crystal & case & method & remark & BDE at 0 K [eV] \\
\hline
gas-phase dissociation NbEtF4 → NbF4 + C2H5 & - & ωB97M-V//ωB97X-D3(BJ) & not checked against measurements & 2.16 \\
the gas-phase dissociation VO(NH2)3 → V(NH2)3 + O & - & PBE0-D3(BJ)//ωB97X-D3(BJ) & not checked against measurements & 5.99 \\
dissociation of TeHI into TeI and H in the gas phase & - & B2GP-PLYP-D3(BJ)//ωB97X-D3(BJ) & not checked against measurements & 2.42 \\
bond scission in a free LaO(OH) molecule to form LaO and OH & - & ωB97M-V//ωB97X-D3(BJ) & not checked against measurements & 4.79 \\
gas-phase dissociation Ge2 → Ge + Ge & parent molecule: digermanium & r2SCAN-D4//ωB97X-D3(BJ) & not checked against measurements; an atom's spin-orbit lowering may be too small & 2.96 \\
the gas-phase dissociation Si(vinyl)4 → Si(vinyl)3 + C2H3 & - & ωB97M-V//ωB97X-D3(BJ) & not checked against measurements & 4.16 \\
gas-phase dissociation Hdmpd → CH3C(CH)CH3 + CH3CCH2 & parent molecule: 2,4-dimethyl-1,3-pentadiene & B2GP-PLYP-D3(BJ)//ωB97X-D3(BJ) & not checked against measurements & 4.69 \\
the gas-phase dissociation WO2(NMe2)2 → WO2(NMe2) + NMe2 & - & B2GP-PLYP-D3(BJ)//ωB97X-D3(BJ) & not checked against measurements & 4.00 \\